DFT results

DFT (r2SCAN) predicts that V_O near the a-SiO2/β-Ga2O3(-201) interface (1.0 Å into the β-Ga2O3 from interface 1, total charge 0, reaction: the O vacancy + H2 → 2 H on its cations) (remark: one path at one site in one model; not checked against measurements) has a forward barrier of 1.75 eV, a reverse barrier of 1.93 eV and a reaction energy (final less initial state) of -0.19 eV. hybrid DFT (HSE06) gives near-interface regular Ga–O bond, a-HfO2 on a-InGaZnO4 (1.4 Å into the amorphous InGaZnO4 from interface 1, total charge 0, reaction: among the atoms of Ga-O + HF, a step that breaks Ga-O, In-O, In-O, In-O, In-F, In-O, In-O, Zn-O, Zn-O, O-Hf, O-Hf and Hf-O and forms Ga-F, Ga-O, Ga-O, Ga-O, In-O, In-O, In-O, In-O, Zn-O, O-Hf, Hf-O, Hf-O and Hf-H) (remark: one path at one site in one model; a more direct path may be much lower; may include a change elsewhere in the stack; not checked against measurements) a forward barrier of 1.27 eV and a reverse barrier of 0.15 eV. HISS predicts that an As DB (backed by 2 Ga) near the Al₂O₃/GaAs(001) interface (As-terminated GaAs) (0.7 Å into the GaAs from interface 1, the upper As-terminated (001) face of GaAs against Al2O3, total charge +1, reaction: As-H + H on an anion → bare As + H2) (remark: one path at one site in one model; the bonds that change differ from those named; not checked against measurements) has a forward barrier of 0.33 eV, a reverse barrier of 2.25 eV and a reaction energy (final less initial state) of -1.92 eV. HISS predicts that near-interface regular oxygen atom, a-Al2O3 on a-InGaZn4O7 (0.1 Å into the amorphous Al2O3 from interface 1, total charge +1, reaction: O-H → H on another O, sought towards the channel's middle) (remark: one path at one site in one model; not checked against measurements) has a forward barrier of 0.40 eV, a reverse barrier of 0.40 eV and a reaction energy (final less initial state) of 0.00 eV.